- SnSiC₂ [#115], +0.8% uniaxial strain along [100]: GGA-PBE directional harmonic mean hole mass ⟨1/m_h*⟩⁻¹ 0.367 m_e, strain energy per atom 0.742 meV per atom, stress along the uniaxial loading direction (positive for tension) 2.444 GPa
- KY₂CuS₄ [#63], +1% biaxial strain in the (001) plane, other dimensions held: GGA-PBEsol directional harmonic mean hole mass ⟨1/m_h*⟩⁻¹ 0.648 m_e, strain energy per atom 1.872 meV per atom, mean in-plane normal stress in the tension-positive convention 1.337 GPa
- CsLuC₂O₆ [#15], at 20 GPa: MS2 (remark: doubtful) directional harmonic mean hole mass ⟨1/m_h*⟩⁻¹ 3.698 m_e
- CdMg₅Te₆ [#5], +1% uniaxial strain along [010]: LDA directional harmonic mean hole mass ⟨1/m_h*⟩⁻¹ 0.601 m_e, strain energy per atom 0.506 meV per atom, stress along the uniaxial loading direction (positive for tension) 0.625 GPa
- Ta₂Mo₂O₁₁ [#166]: LDA+U (remark: doubtful) directional harmonic mean hole mass ⟨1/m_h*⟩⁻¹ 2.110 m_e
- Li₄NCl [#166]: GGA-PBE (remark: doubtful) directional harmonic mean hole mass ⟨1/m_h*⟩⁻¹ 0.972 m_e
- corundum-type Ga₂O₃, -3% biaxial strain in the (0001) plane: optB88-vdW directional harmonic mean hole mass ⟨1/m_h*⟩⁻¹ 1.238 m_e
- SrCaHf₂O₆ [#44]: PBE+U (remark: doubtful) directional harmonic mean hole mass ⟨1/m_h*⟩⁻¹ 2.148 m_e